1. triclinic Ni$_{8}$SnAs$_{2}$ [P-1], (100) surface, 12.3 Å film: DFT (r2SCAN) mean distance to the nearest neighbour 2.335 Å, distance between the film's outermost nuclei 11.35 Å, shortest distance between two atoms 2.249 Å
2. tetragonal BeCu$_{2}$I$_{4}$ [I-42m], (101) surface, 5.3 Å film: DFT (r2SCAN) ionization potential 5.45 eV